First-principles data

formula  space group  system  theory  remark  result
CsLa4InTe4  P2/m  -  r2SCAN+rVV10  -  formation energy with respect to competing phases 50 meV atom⁻¹; density of states at the Fermi level 0.24 per eV per atom
In15RhO24  C2  -  hybrid DFT (HSE06)  -  heat of formation -1.6 eV/atom
CsBaSrLaMg8Al8N16(210) surface  I-4  -  DFT (r2SCAN)  -  E_surf 1.3 J/m2
Fe6Ga  R-3m  (0001) surface  DFT (r2SCAN)  -  E_surf 2.2 J/m2
OsIrSiP7  P21  (11-1) surface  DFT (r2SCAN)  may be polar  E_surf 1.6 J/m2
AgPt17S36  P-3m1  -  HSE06+D3  -  atomic volume 17 Å³ per atom
CuScI4  C2/m  -  r2SCAN+D4  -  heat of formation -1.0 eV/atom
CaCu3Pt2Ru2O12  Pmmn  -  DFT (r2SCAN)  -  atomic volume 10 Å³ per atom